Simulation summary

Task: estimate the r²SCAN+rVV10 result for cubic CsRbNaSb [No. 216].
Answer: calculated bandgap energy 1.43 eV

Task: estimate the r²SCAN result for orthorhombic EuSeO3 [No. 40] (remark: the magnetic order is undecided).
Answer: magnetic moment per atom 0.00 μB/atom

Task: estimate the r²SCAN+U result for orthorhombic CsMn2F6 [No. 74].
Answer: calculated smallest direct band-gap energy E_g,dir 0.25 eV

Task: estimate the r²SCAN result for hexagonal GdNiSb [No. 194].
Answer: mass density 8.68 g/cc, E_compound − E_competing phases 66 meV atom⁻¹, E_coh per atom 4.62 eV per atom and D(E_F) 0.32 per eV per atom

Experiment gives NpCo2 (Laves phase, Fd-3m) an ordered moment of 0.5 μB (polycrystal, for Np, 5 K, field-induced ferromagnetic state above 25 kOe, neutron diffraction).
Task: estimate the r²SCAN result for NpCo2 [R3m].
Answer: largest atomic magnetic moment 3.33 Bohr magnetons, saturation magnetization 0.00 T and modulus of the electron spin polarization P(E_F) 0.0 %

Task: estimate the r²SCAN result for orthorhombic Ba5SrSi2O10 [No. 42].
Answer: volume 16.3 Å3/atom

Task: estimate the r²SCAN result for Pb2PdF6 [Cmce].
Answer: heat of formation -2.19 eV per atom

Q: What does r²SCAN+rVV10 give for TlSbTe2 [C2/m]?
A: The heat of formation is -0.22 eV per atom.